DFT results

InGa3As2Sb2 [Cm, monoclinic]
functional: GGA-PBEsol
enthalpy of formation: -0.17 eV atom⁻¹

BaSr4Ca [P4/mmm], (110) surface, 10.0 Å film
functional: HSE06 hybrid DFT
calculated bandgap energy: 0.00 eV

Ta6MnAl6 [R-3m, rhombohedral], vanadium dopant on a Ta site (14-fold site), sublattice concentration 1/24
functional: r2SCAN meta-GGA
remark: not the ground state
a: 5.112 Å
cell parameter along the c axis: 27.28 Å
average distance from the dopant site to its nearest neighbor: 2.379 Å
volume change per atom: -0.556 %

BaSrNH [Cm]
functional: MACE-MPA-0 (machine-learned potential)
transverse sound velocity vt of the polycrystalline aggregate: 1.944 km/s
Debye temperature derived from elastic moduli: 230.0 K

RhPdAs, film with its surfaces parallel to the (10-10) planes, slab thickness of about 11 Å, surface indexed in the ordered cell
functional: r2SCAN meta-GGA
average DOS within approximately ±0.2 eV of the Fermi level: 0.382 states/eV per atom

La2YScO6 [R3, rhombohedral], Sr_La (site 2 of 2), sublattice concentration 1/6
functional: r2SCAN meta-GGA
total spin magnetic moment of the cell: 1 μB
max. atomic spin moment ms: 0.155 μB

hcp ruthenium [P63/mmc, hexagonal], Ga_Ru, sublattice concentration 1/36
functional: r2SCAN meta-GGA
average DOS within approximately ±0.4 eV of the Fermi level: 0.807 states/eV per atom

LiZn2AlO4 [I-42m, tetragonal], neutral Va_Zn, 40-atom host supercell
functional: GGA-PBEsol
calculated widest DOS gap near the Fermi level EF: 2.545 eV
calculated energy separation between the highest filled and lowest empty states: 0.000 eV